First-principles data

Within DFT (r2SCAN), a Cd-for-Zn substitution in Ir3Zn (space group I4/mmm, tetragonal) (1 in 8) is found to have a length of lattice vector a of 3.854 angstrom, a cell length c of 7.610 angstrom, a ⟨d⟩ from the doped site to its 12 NNs of 2.754 angstrom and a change in average atomic volume of 1.103 %. Pb substituting for Ge (site 2 of 3) in SnGe6Si (space group I-4) (1 in 24) was studied in DFT (r2SCAN), where its length of lattice vector a equals 5.801 angstrom, its cell length c equals 11.54 angstrom, its ⟨d⟩ from the doped site to its 4 NNs equals 2.674 angstrom and its change in average atomic volume equals 2.044 %. A W-for-Pt substitution (next to 3 Pt and 3 Te) in Pt2Te3 (space group C2/m, monoclinic) (1 in 12) was studied in r2SCAN+rVV10, where its length of lattice vector a equals 6.970 angstrom, its lattice parameter b equals 4.023 angstrom, its cell length c equals 17.43 angstrom, its ⟨d⟩ from the doped site to its 6 NNs equals 2.663 angstrom and its change in average atomic volume equals 0.827 %. A Pd-for-Ni substitution in Nb2PtNi (space group P4/mmm, tetragonal) (1 in 8) was studied in DFT (r2SCAN), where its length of lattice vector a equals 3.897 angstrom, its cell length c equals 4.026 angstrom, its ⟨d⟩ from the doped site to its 12 NNs equals 2.817 angstrom and its change in average atomic volume equals 0.824 %. Au5AgSb (space group P4/mmm) was studied in DFT (r2SCAN), where its length of lattice vector a equals 4.079 angstrom and its cell length c equals 8.284 angstrom. Within DFT (r2SCAN), a Sb-for-P substitution in In4NPAs2 (space group Pmm2, orthorhombic) (1 in 4) is found to have a length of lattice vector a of 4.106 angstrom, a lattice parameter b of 8.301 angstrom, a cell length c of 5.753 angstrom, a ⟨d⟩ from the doped site to its 4 NNs of 2.792 angstrom and a change in average atomic volume of 1.960 %. A Ga-for-Zn substitution in La2ZnN2 (space group I4/mmm, tetragonal) (1 in 5) was studied in DFT (r2SCAN), where its length of lattice vector a equals 3.765 angstrom, its cell length c equals 12.77 angstrom, its ⟨d⟩ from the doped site to its 2 NNs equals 2.262 angstrom and its change in average atomic volume equals 0.100 %. Mn substituting for Ti in Ti2Nb2C3N (space group R-3m) (1 in 8) was studied in DFT (r2SCAN), where its length of lattice vector a equals 3.095 angstrom, its cell length c equals 30.29 angstrom, its ⟨d⟩ from the doped site to its 6 NNs equals 2.163 angstrom and its change in average atomic volume equals -0.831 %. Within DFT (r2SCAN), Ti2CPb (space group C2/m, monoclinic) is found to have a length of lattice vector a of 5.588 angstrom, a lattice parameter b of 3.221 angstrom, a cell length c of 7.239 angstrom, a ρ of 8.305 g/cm^3, an average distance from each atom to its closest neighbor of 2.373 angstrom and an average nearest-neighbor distance around Pb (CN = 12) of 3.145 angstrom. As measured, Ti2CPb (P63/mmc) has a density of 8.55 g/cm³ (theoretical density from lattice parameters). Within DFT (r2SCAN), Te substituting for Sb in Ga4SnSb2Se (space group I-42m) (1 in 8) is found to have a length of lattice vector a of 6.090 angstrom, a cell length c of 12.19 angstrom, a ⟨d⟩ from the doped site to its 4 NNs of 2.758 angstrom and a change in average atomic volume of 1.296 %. Within DFT (PBEsol), Zr substituting for Ti in TiCo2Pt (space group P42/mmc) (1 in 8) is found to have a length of lattice vector a of 3.682 angstrom, a cell length c of 7.428 angstrom, a ⟨d⟩ from the doped site to its 12 NNs of 2.664 angstrom and a change in average atomic volume of 1.464 %. Within DFT (r2SCAN), an As-for-S substitution (next to 2 Mo and 1 V) in a sheet of MoVS4 (1 in 24) is found to have a length of lattice vector a of 3.185 angstrom, a lattice parameter b of 5.520 angstrom, a distance between the outermost atomic planes of 3.348 angstrom, a ⟨d⟩ from the doped site to its 3 NNs of 2.579 angstrom and a ΔA_atom/A_atom of -0.338 %. Within DFT (r2SCAN), a Nb-for-Sc substitution in ScPtGa (space group P-6m2, hexagonal) (1 in 12) (remark: doubtful: the cells may differ in a second way, such as a distortion that only some of them made, so their differences needn't come from the stated change) is found to have a length of lattice vector a of 4.326 angstrom, a cell length c of 3.189 angstrom, a ⟨d⟩ from the doped site to its 14 NNs of 2.984 angstrom and a change in average atomic volume of -0.325 %. Within DFT (r2SCAN), CaB2SnO6 (space group R-3, rhombohedral) is found to have a length of lattice vector a of 4.868 angstrom and a cell length c of 16.11 angstrom. When it is measured, a = 4.853 Å (nordenskiöldine). A Br-for-Cl substitution in Cs2SeF4Cl2 (space group I4/m, tetragonal) (1 in 8) was studied in DFT (PBEsol), where its length of lattice vector a equals 7.270 angstrom, its cell length c equals 9.739 angstrom, its mean separation between the doped site and its nearest neighbour (NN) equals 2.618 angstrom and its change in average atomic volume equals 0.595 %. Ag substituting for Pd in ScPdNi2 (space group P4/mmm) (1 in 8) was studied in DFT (PBEsol), where its length of lattice vector a equals 3.791 angstrom, its cell length c equals 3.714 angstrom, its ⟨d⟩ from the doped site to its 12 NNs equals 2.683 angstrom and its change in average atomic volume equals 0.478 %.